compound & space group & case & functional & remark & result \\
\hline
tetragonal Ca2Cu5Al2 & P4/mmm & - & DFT-PBEsol & doubtful & DOS within ~0.2 eV of EF 0.492 states/eV per atom \\
Sn4PbSiN2 & P2/m & - & DFT-PBEsol & - & DOS within ~0.2 eV of EF 0.401 states/eV per atom \\
tetragonal Ca2AuCu4As3 & P-4m2 & -1.2% biaxial strain in the (001) plane & DFT-HSE06 & - & calculated electronic band gap 0.0 eV \\
cubic Hf4GaO8 & F-43m & - & SevenNet-0 (machine-learned potential) & without LO-TO splitting & highest optical phonon frequency at Γ 478 cm⁻¹ \\
orthorhombic ZrV2N & Cmmm & - & DFT-r2SCAN & - & cell volume per atom 13 Å³ per atom \\
hexagonal V2CSb & P6_3/mmc & - & DFT-r2SCAN & - & ΔEf -0.4 eV/atom \\
trigonal Gd2Pd6In & P-3m1 & -0.75% uniaxial strain along [0001] & DFT-PBEsol & - & lattice parameter a 5.677 Å; unit cell dimension c 5.958 Å; crystal density 10.66 g/cm3; ⟨dNN⟩ 2.668 Å; shortest center-to-vertex distance in the Gd coordination polyhedron 2.949 Å; longest Gd bond length in the first coordination shell 3.467 Å \\
AlGeS3 & P-31m & on the lattice of InGeS3 & HSE06+D3(BJ) & - & calculated lowest direct band-gap energy E_dir 2.560 eV \\
YP5 & P21/m & +3% uniaxial strain along [100] & DFT-HSE06 & - & calculated electronic band gap 0.7 eV \\
orthorhombic CuO2F & C222_1 & -3% biaxial strain in the (001) plane & r2SCAN+D3(BJ) & - & DOS within ~0.2 eV of EF 0.173 states/eV per atom; average in-plane stress (tensile positive) -4.966 GPa \\
trigonal NbHfSTe3 & P3m1 & - & DFT-HSE06 & - & calculated electronic band gap 0.0 eV \\
double perovskite Ba2MnWO6 & Fm-3m & - & DFT-PBEsol & not the ground state & compression modulus 122 GPa \\
triclinic C56H62Ge2 & P-1 & - & SCAN+rVV10 & doubtful: it includes the strain energy of another functional's geometry & ΔEf -0.1 eV/atom \\
tetragonal CaAgPb2 & P4/nmm & - & DFT-PBEsol & - & softest optical mode frequency at q = 0 (negative if unstable) 24.33 cm⁻¹ \\
tetragonal CsLaSn2O6 & P4/mmm & - & PBE0@PBE & - & calculated electronic band gap 3.3 eV \\
rhombohedral Hf3VTe8 & R-3m & - & rev-vdW-DF2 & doubtful & DOS within ~0.4 eV of EF 0.574 states/eV per atom; maximum site-projected spin moment 0.000 μB; spin polarisation of the electronic states near the Fermi level 39.48 % \\